Computed values

[r²SCAN] PdTa3 (100) surface in Cmmm, No. 65, 8.6-Å-thick slab: surface energy γ = 2.74 J/m2
[PBEsol] ClLi (100) surface in P4_2/mnm, No. 136, 13.1-Å-thick slab: surface energy γ = 0.18 J/m2
[PBEsol] AlCOY (11-20) surface in R-3m, No. 166, 8.6-Å-thick slab: surface energy γ = 1.89 J/m2
[r²SCAN] Al3CoNi3Pt (110) surface in P4mm, No. 99, 4.0-Å-thick slab: surface energy γ = 1.99 J/m2